DFT results

Task: estimate the r2SCAN+rVV10 result for SiH2(NHtBu)2 adsorbed on hydroxylated bixbyite Y2O3(111), with 3.1 bridging OH per nm² (coverage 0.52 per nm², intact).
Answer: length of the shortest adsorbate-to-surface N-Y bond 2.60 Å, length of the shortest adsorbate-to-surface H-Y bond 2.37 Å, length of the shortest adsorbate-to-surface Si-O bond 1.70 Å, largest Si-N bond length change, adsorbed minus free molecule 0.118 Å, largest Si-H bond length change, adsorbed minus free molecule 0.109 Å and largest C-N bond length change, adsorbed minus free molecule 0.020 Å